Calculated properties

formula, symmetry, method, result
CaBiCuS₃, "P2₁/m, monoclinic", DFT-r2SCAN, electron density of states mass 1.2 m_e; effective density of conduction states at 300 K 3.1e+19 per cm³; distance to the next conduction band 0.30 eV; hole mass 1.5 m_e; hole density of states mass 5.5 m_e; effective density of valence states at 300 K 3.2e+20 per cm³
Ag5ZnIn, P4/mmm, DFT-r2SCAN, plasma frequency 8.22 eV; rms Fermi velocity 11.9 ×10⁵ m/s; resistivity times mean free path 9.13 ×10⁻¹⁶ Ω m²; lowest plasma frequency 7.64 eV; highest plasma frequency 8.49 eV; resistivity times mean free path along best axis 8.46 ×10⁻¹⁶ Ω m²